Crystal	Symmetry	System	Method	Electronic DOS in a window of about ±0.2 eV centered on the Fermi energy [states/eV per atom]
tetragonal CuGe2Hf	P4/nmm	(101) face, 6.9 Å thick layer	rev-vdW-DF2	0.620
monoclinic Al2CoSi2	C2/m	-	HISS	0.218